{"formula": "otherwise hydrogen-covered silicon (001)-(2×1) surface with SB steps in the nonrebonded configuration", "case": "reaction SiH3* + H* → SiH2* + H2(g) (elimination from an adsorbed fragment; the group's H leaves with the other site's H) at two neighbouring atoms of a step's edge (Si-SiH3 and Si-H), 4.73 nm² simulation cell", "xc": "transition-state theory on RPBE//r2SCAN+rVV10", "remark": "not checked against measurements", "decadic logarithm of the kinetic constant for passing over the barrier, k in s⁻¹, at 400 °C": -5.3, "decadic logarithm of the kinetic constant for passing over the barrier, k in s⁻¹, at 600 °C": -1.1, "decadic logarithm of the kinetic constant for passing over the barrier, k in s⁻¹, at 800 °C": 1.6, "decadic logarithm of the kinetic constant for passing over the barrier, k in s⁻¹, at 1000 °C": 3.5}
{"formula": "α-cristobalite SiO2(101) with 4.9 single silanols per nm²", "case": "reaction O-Hf(C5H5)(NMe2)2* + H → O-Hf(C5H5)(NMe2)* + HNMe2 (ligand's removal by a hydrogen atom; following O-H* + HfCp(NMe2)3 → O-Hf(C5H5)(NMe2)2* + HNMe2; the grafted Hf is bonded to one O of the surface), 1.63 nm² cell", "xc": "transition-state theory on ωB97M-V//r2SCAN+rVV10", "remark": "not checked against measurements; the surface has already gained unpaired spins", "log₁₀ of the first-order rate constant for reaction from the adsorbed state, in s⁻¹, at 100 °C": 9.8, "log₁₀ of the first-order rate constant for reaction from the adsorbed state, in s⁻¹, at 200 °C": 10.5, "log₁₀ of the first-order rate constant for reaction from the adsorbed state, in s⁻¹, at 300 °C": 11.0, "log₁₀ of the first-order rate constant for reaction from the adsorbed state, in s⁻¹, at 400 °C": 11.3}
{"formula": "otherwise H-saturated Si(001)(2×1) containing rebonded SB steps", "case": "reaction SiHCl3(g) → SiHCl2* + Cl* (dissociative adsorption) at two neighbouring rebonded atoms at a step's foot (bare Ge and bare Ge), 4.73 nm² simulation cell", "xc": "transition-state theory on rev-vdW-DF2//r2SCAN+rVV10", "remark": "r2SCAN+rVV10 missed its lab check on barriers", "log₁₀ of the first-order rate constant for reaction from the adsorbed state, in s⁻¹, at 800 °C": 11.5, "log₁₀ of the first-order rate constant for reaction from the adsorbed state, in s⁻¹, at 1000 °C": 11.6}